We ran r2SCAN molecular dynamics on the recoil ejection of O from the surface of bare bixbyite Y2O3(111) (kick 25° from the outward normal at a random open azimuth to the O atom, which has 3 O-Y bonds to the surface and is outermost, 1.94 nm² cell at 0 K, one trajectory after a recoil of 12.43 eV) and found that its strongest attractive force pulling the oxygen atom back towards the surface is 4.71 eV/Å, its height of the O atom above its initial position when the force peaks is 1.20 Å, its polar emission angle as the O comes clear of the surface is 54 degrees, its surface-parallel component of the O kinetic energy at escape is 2.23 eV, its lattice kinetic energy as the departing O atom clears the slab is 0.50 eV and its max atomic displacement (slab atoms, at the time of O escape) is 0.34 Å.
When the recoil ejection of O from the surface of (110) surface of tungsten, initially bare, with 21.2 oxygen atoms added per square nanometer (9.18 eV primary knock-on atom O in the topmost position, 1 O–W bond to the slab, directed along the normal toward vacuum, 0.85 nm² cell, 0 K, one simulation) is calculated with r2SCAN molecular dynamics, the strongest attractive force pulling the oxygen atom back towards the surface is 7.59 eV/Å, the height of the O atom above its initial position when the force peaks is 0.53 Å, the polar emission angle as the O comes clear of the surface is 53 degrees, the surface-parallel component of the O kinetic energy at escape is 0.43 eV, the lattice kinetic energy as the departing O atom clears the slab is 0.29 eV and the max atomic displacement (slab atoms, at the time of O escape) is 0.34 Å.